DFT results

r²SCAN predicts that a (001) film of CsF₂ (roughly 11 Å in thickness, outermost F sites occupied by Br) has a WF of 5.86 eV.
GGA-PBEsol gives a (100) slab of Y₂Au₂Bi (P4/mbm) (11.8 Å thick film) a surface energy σ of 1.18 J m-2.
BEEF-vdW predicts that HfFe₂Al (P4/mmm) has a single-crystal elastic constant C13 of 114.5 GPa, a single-crystal elastic constant C33 of 243.7 GPa, a single-crystal elastic constant C44 of 92.83 GPa, a maximum spin magnetic moment on a single atom of 0.518 Bohr magnetons and a Poisson's ratio (Hill) of 0.274.
GGA-PBEsol gives a neutral indium antisite on the palladium site (site 3 of 3) in Ca₂Pd₄InSb₃ (P4̄m2) (30-atom supercell, referenced to the pure elements) a formation energy of 1.44 eV.
r²SCAN predicts that Zr₂MoGe₂ (P4/mbm) has a bulk elastic modulus of 162 GPa.
GGA-PBEsol gives Ba₂SrCaSe₄ (P2/m) a m_h* (harmonic average over directions) of 0.442 mₑ, a Voigt–Reuss–Hill shear modulus of 25.88 GPa, a Young's modulus E in the Hill approximation of 64.86 GPa, a Poisson's ratio (Hill) of 0.253, a v_L (polycrystal) of 4.048 km/s and a polycrystalline transverse sound velocity of 2.327 km/s.
rMS-RPBEl gives zinc substituting for silicon in ε-FeSi-type NiSi (sublattice concentration 1/16) (remark: doubtful: the average over energy may be far from the value at the Fermi level itself, and can even change the other way) a DOS within ~0.4 eV of E_F of 0.308 states/eV per atom.
TM gives H substituting for O (next to 2 Cu) in Sr2CuO3 (Immm) (6.67% H) a DOS within ~0.4 eV of E_F of 0.157 states/eV per atom.
r²SCAN+SOC gives a neutral Ti vacancy (site 2 of 2) in Ti6NbMoC4 (R3m) (24-atom cell) a DOS within ~0.4 eV of E_F of 0.608 states/eV per atom.
HSE predicts that the (11-20) surface of CaLaPTe (R3m) (10.8 Å film) has an ionization potential (IP) of 4.21 eV.
HSEsol predicts that a neutral selenium vacancy (site 1 of 2) in Pt₂S₂SeTe (Cm) (36-site supercell) has a DOS within ~0.4 eV of E_F of 0.145 states/eV per atom.
BEEF-vdW gives a (112̄0) slab of Ni₃Cu (R3̄m) (3.7 Å thick film) (remark: doubtful: it includes the strain energy of another functional's geometry) a surface energy σ of 2.01 J m-2.
HSE gives a (100) slab of BaAu₂GaGe (P4/nmm) (6.9 Å thick film) a computed band gap E_g of 0.00 eV.
HSE predicts that a neutral antimony antisite on the gallium site (site 1 of 2) in GaAlSb₂ (C222) (24-site supercell) has a computed E_LUMO − E_HOMO of 0.000 eV.
PET-MAD-S 1.6 (machine-learned potential) gives Hf₃MoS₄Te₂Se₂ (Cm) a volume per atom of 24.5 Å^3/atom.
GGA-PBEsol gives a (100) slab of NbPt₆Ni₂ (C2/m) (22.0 Å thick film) a surface energy σ of 2.14 J m-2.